Task: estimate the r2SCAN meta-GGA result for Nb2Ru3Sn (Cmmm).
Answer: imaginary part of the interband dielectric function at 0.5 eV 33, imaginary part of the interband dielectric function at 0.75 eV 22, imaginary part of the interband dielectric function at 1 eV 17, imaginary part of the interband dielectric function at 1.25 eV 18, imaginary part of the interband dielectric function at 1.5 eV 23 and imaginary part of the interband dielectric function at 2 eV 38

Task: estimate the r2SCAN meta-GGA result for ScHf2Al6 (P6/mmm).
Answer: reflectance at a wavelength of 450 nm 52 %, reflectance at a wavelength of 550 nm 47 %, reflectance at a wavelength of 633 nm 50 % and reflectance at a wavelength of 650 nm 50 %